{"compound": "monoclinic ZnWO4", "system": "Se-for-O substitution (2-fold site), 1 in 16", "method": "HSE06", "remark": "doubtful: it relaxed to a cell whose proportions differ from the given one's by over 8%", "calculated largest gap near E_F [eV]": 3.627, "calculated E_gap (HOMO-LUMO) [eV]": 3.627}
{"compound": "Mo1 N1 Ta1", "space_group": "#160", "system": "(11-20) facet, 4.4 Å film", "method": "HSE06", "WF [eV]": 3.65}
{"compound": "Sb2S3", "space_group": "P-1", "system": "Se substituting for S (site 1 of 6), 1 in 24", "method": "PET-OMat-S+D3(BJ) (machine-learned potential)", "remark": "doubtful: it relaxed to a cell whose proportions differ from the given one's by over 8%", "substitution energy E_sub [eV]": 0.31}
{"compound": "ordered TiPtS0.5Se3.5", "space_group": "#156", "system": "Te-for-Se substitution (site 6 of 7), 1 in 21", "method": "MS-B86bl", "remark": "doubtful: it includes the strain energy of another functional's geometry", "substitution energy E_sub [eV]": 0.51}
{"compound": "ordered Si0.375Ge0.625O2", "space_group": "#1", "method": "r²SCAN", "alloy formation enthalpy from the C2/c parent compounds SiO2 and GeO2 [meV atom⁻¹]": 10.60}
{"compound": "L12 FePd3", "space_group": "Pm-3m", "system": "Ag substituting for Fe, 1 in 8", "method": "HSE06", "substitution energy E_sub [eV]": 1.02}
{"compound": "At2 Cd1", "space_group": "#166", "system": "two-dimensional (2D) nanosheet, 1 layer", "method": "MGGAC", "calculated E_gap [eV]": 2.91}
{"compound": "Ba2 Rh1", "space_group": "#164", "system": "(10-10) facet, 15.4 Å film", "method": "mBEEF", "remark": "doubtful: it includes the strain energy of another functional's geometry", "surface energy σ [J m⁻²]": 0.34}
{"compound": "HfTiRh6In4", "space_group": "Amm2", "method": "GGA-PBEsol", "formation enthalpy [eV per atom]": -0.63}
{"compound": "Ge2 Hf1 Ni3", "space_group": "#194", "system": "(10-10) facet, 10.5 Å film", "method": "r²SCAN", "WF [eV]": 4.75}
{"compound": "Ba1 Si1", "space_group": "#62", "system": "neutral vacancy on the Ba sublattice, 32-atom cell", "method": "r2SCAN+SOC", "electronic density of states near the Fermi level (within about 0.4 eV) [states/eV per atom]": 0.387}
{"compound": "Au8Sn", "space_group": "I4/mmm", "system": "(110) surface, 12.5 Å film", "method": "LDA", "remark": "doubtful: it includes the strain energy of another functional's geometry", "surface energy σ [J m⁻²]": 1.67}